Calculated properties

trigonal In₃Ga₂AlN₆ [P3m1, trigonal], neutral In vacancy (V(In)) (site 1 of 3), calculated in a cell of 36 atoms | AM05 (remark: doubtful: the moment doesn't fit the electron count, so bands are partly filled on this k-mesh) | total spin moment ms of the cell: 2.853 Bohr magnetons | max. atomic spin moment ms: 0.633 Bohr magnetons
cubic ordered LiZnAs₀.₇₅P₀.₂₅ [P-43m, cubic], neutral Li-on-Zn antisite defect (Li(Zn)), calculated in a cell of 24 atoms | GGA-PBE (remark: doubtful) | total spin moment ms of the cell: 0.374 Bohr magnetons | max. atomic spin moment ms: 0.063 Bohr magnetons
monoclinic Cd₄MnS₅ [Cm, monoclinic], neutral Cd vacancy (V(Cd)) (site 1 of 4), calculated in a cell of 30 atoms | GGA-PBEsol | total spin moment ms of the cell: 13 Bohr magnetons | max. atomic spin moment ms: 3.842 Bohr magnetons
Ga4Se3S [P3m1], I substituting for Se (site 1 of 3), 8.33% I | DFT-LDA (remark: doubtful) | total spin moment ms of the cell: 0.000 Bohr magnetons | max. atomic spin moment ms: 0.000 Bohr magnetons
rhombohedral LaYAl₂O₆ [R32, rhombohedral], Zr substituting for Y (Zr(Y)), 1 out of 4 | GGA-PBE | total spin moment ms of the cell: 1 Bohr magnetons | max. atomic spin moment ms: 0.401 Bohr magnetons
rhombohedral RbBe₂BO₃F₂ [R32, rhombohedral], neutral B vacancy (V(B)), calculated in a cell of 36 atoms | GGA-PBE | total spin moment ms of the cell: 3 Bohr magnetons | max. atomic spin moment ms: 0.643 Bohr magnetons
NiAs-type MgTe [P63/mmc], Bi substituting for Te, 1 in 24 | DFT-LDA (remark: doubtful) | total spin moment ms of the cell: 0.006 Bohr magnetons | max. atomic spin moment ms: 0.002 Bohr magnetons
Sn2PtS5Se [P3m1], Fe substituting for Pt, 1 in 4 | rev-vdW-DF2 (remark: doubtful) | total spin moment ms of the cell: 2 Bohr magnetons
monoclinic ordered In₀.₂₅Al₀.₇₅P₀.₅As₀.₅ [Pm, monoclinic], Sn substituting for P (Sn(P)) (next to 3 Al and 1 In), (001) biaxial strain ε = +2.4% ({0001} in hexagonal indices), substitution fraction 1/8 | DFT-LDA (remark: doubtful) | total spin moment ms of the cell: 0.000 Bohr magnetons | max. atomic spin moment ms: 0.000 Bohr magnetons
alpha-quartz GeO₂ [P3₂21, trigonal], Al substituting for Ge (Al(Ge)), 16.7% Al doping | DFT-LDA | total spin moment ms of the cell: 1 Bohr magnetons | max. atomic spin moment ms: 0.270 Bohr magnetons
trigonal WSSe [P-3m1, trigonal], neutral W vacancy (V(W)), calculated in a cell of 24 atoms | GGA-PBE (remark: doubtful) | total spin moment ms of the cell: 0.000 Bohr magnetons
orthorhombic TiSnO₄ [Cmmm, orthorhombic], vanadium substituting for Ti, 1 out of 4 | GGA-PBE | total spin moment ms of the cell: 1 Bohr magnetons | max. atomic spin moment ms: 0.763 Bohr magnetons
orthorhombic TiOHCl [Pmm2, orthorhombic], S substituting for Cl (S(Cl)), 25% S doping | HSE | total spin moment ms of the cell: 6.999 Bohr magnetons | max. atomic spin moment ms: 1.584 Bohr magnetons
monoclinic GaAlO₃ [Cm, monoclinic], N substituting for O (N(O)) (next to 3 Ga), 8.33% N doping | GGA-PBE | total spin moment ms of the cell: 1 Bohr magnetons | max. atomic spin moment ms: 0.557 Bohr magnetons
wurtzite AlP, neutral Al-on-P antisite defect (Al(P)), calculated in a cell of 36 atoms | B3LYP | total spin moment ms of the cell: 2 Bohr magnetons | max. atomic spin moment ms: 0.181 Bohr magnetons
rhombohedral ordered Ba₀.₅Sr₀.₅TiO₃ [R3m, rhombohedral], neutral O vacancy (V(O)) (6-fold site), calculated in a cell of 30 atoms | RPBE (remark: doubtful: the moment doesn't fit the electron count, so bands are partly filled on this k-mesh) | total spin moment ms of the cell: 0.799 Bohr magnetons | max. atomic spin moment ms: 0.172 Bohr magnetons